Calculations on the neutral point defect Va_Fe (next to 13 Fe and 1 Rh) in Fe7Rh (space group R-3m, rhombohedral) (32-site supercell) with PBEsol yield a density of states within about 0.4 eV of the Fermi level of 0.993 states/eV per atom, a spin polarisation near the Fermi level of 8.29 %, a net spin moment of the cell of 67.6 μB and a largest spin moment on one atom of 2.586 μB.
With r²SCAN+SOC, we obtain for La2Ir2Pt2P3 (space group I-4m2, tetragonal) a density of states within about 0.4 eV of the Fermi level of 0.363 states/eV per atom.
Calculations on the neutral point defect Co_i in Co2Ga3 (space group P-3m1, trigonal) (30-site supercell) with r²SCAN+SOC yield a density of states within about 0.4 eV of the Fermi level of 0.664 states/eV per atom.
With HSE06, we obtain for a neutral Mo vacancy (site 2 of 5) in WMo14Al (space group P4/mmm) (32-atom cell) a density of states within about 0.4 eV of the Fermi level of 0.531 states/eV per atom.